Computed values

1. CaMnF5 [C2/c, monoclinic]: r2SCAN+U total magnetic moment per atom 0.00 Bohr magnetons per atom
2. Sc2Co7 [C2/m, monoclinic]: r2SCAN meta-GGA total magnetic moment per atom 1.16 Bohr magnetons per atom
3. BaNiScS3 [Cmcm, orthorhombic]: r2SCAN meta-GGA total magnetic moment per atom 0.00 Bohr magnetons per atom
4. Cs2Ag2PuTe4 [C2/m]: r2SCAN+rVV10 total magnetic moment per atom 0.00 Bohr magnetons per atom
5. Sr8ZnAl2 [C2/m, monoclinic]: r2SCAN meta-GGA total magnetic moment per atom 0.00 Bohr magnetons per atom
6. Fe2CoPt [I4/mmm, tetragonal]: r2SCAN meta-GGA total magnetic moment per atom 2.10 Bohr magnetons per atom
7. PbNiIO6 [P312]: r2SCAN meta-GGA total magnetic moment per atom 0.11 Bohr magnetons per atom
8. V6O11F [P1, triclinic]: r2SCAN+U total magnetic moment per atom 0.00 Bohr magnetons per atom
9. Gd6Co2Ga [Immm, orthorhombic]: r2SCAN meta-GGA total magnetic moment per atom 0.00 Bohr magnetons per atom
10. CsLiGd2O4 [Cmcm, orthorhombic]: r2SCAN meta-GGA total magnetic moment per atom 0.00 Bohr magnetons per atom
11. Ag5PuBr12 [C2/m, monoclinic]: r2SCAN+rVV10 total magnetic moment per atom 0.00 Bohr magnetons per atom
12. Sr5Zn2In [I4/mcm, tetragonal]: r2SCAN meta-GGA total magnetic moment per atom 0.03 Bohr magnetons per atom
13. CoPt3O6 [Cmmm]: r2SCAN+U total magnetic moment per atom 0.00 Bohr magnetons per atom
14. MnRuPdSn [I-4m2]: r2SCAN meta-GGA total magnetic moment per atom 0.00 Bohr magnetons per atom
15. TiFeIr2 [P4/mmm, tetragonal]: r2SCAN meta-GGA total magnetic moment per atom 0.00 Bohr magnetons per atom
16. CsCeCl4 [Cmcm, orthorhombic]: r2SCAN+U total magnetic moment per atom 0.00 Bohr magnetons per atom
17. MoNi4Pd [F-43m, cubic]: r2SCAN meta-GGA total magnetic moment per atom 0.18 Bohr magnetons per atom
18. NbW3(PO4)6 [P1, triclinic]: r2SCAN+U total magnetic moment per atom 0.15 Bohr magnetons per atom
19. EuReO4 [Cmcm, orthorhombic]: r2SCAN meta-GGA total magnetic moment per atom 0.00 Bohr magnetons per atom
20. MgCoSn2V3(PO4)6 [P1]: r2SCAN+U total magnetic moment per atom 0.22 Bohr magnetons per atom
21. TaV4Fe5 [P4/mmm, tetragonal]: r2SCAN meta-GGA total magnetic moment per atom 0.47 Bohr magnetons per atom
22. Ca6Bi2P [P21/c]: r2SCAN+rVV10 total magnetic moment per atom 0.11 Bohr magnetons per atom
23. CsNaPaBr6 [P-31c, trigonal]: r2SCAN+rVV10 total magnetic moment per atom 0.11 Bohr magnetons per atom
24. Ce3AuS6 [Cmc2_1, orthorhombic]: r2SCAN meta-GGA total magnetic moment per atom 0.00 Bohr magnetons per atom
25. Rb8Pt3O8 [C2/m, monoclinic]: r2SCAN+rVV10 total magnetic moment per atom 0.00 Bohr magnetons per atom
26. LiCrV(PO4)2(OH)2 [P1]: r2SCAN+U total magnetic moment per atom 0.24 Bohr magnetons per atom
27. CsNpVBr6 [P312, trigonal]: r2SCAN+U+rVV10 total magnetic moment per atom 0.00 Bohr magnetons per atom
28. LaGdCu2O2Te2 [P4mm, tetragonal]: r2SCAN meta-GGA total magnetic moment per atom 0.00 Bohr magnetons per atom
29. RbLi4Zn3F12 [Im-3, cubic]: r2SCAN meta-GGA total magnetic moment per atom 0.05 Bohr magnetons per atom
30. Mn2FeRu [I4/mmm, tetragonal]: r2SCAN meta-GGA total magnetic moment per atom 0.00 Bohr magnetons per atom
31. C10H8N2O8Se2V2 [P-1]: r2SCAN+rVV10 total magnetic moment per atom 0.00 Bohr magnetons per atom
32. PdTi3Te6 [R-3, rhombohedral]: r2SCAN meta-GGA total magnetic moment per atom 0.00 Bohr magnetons per atom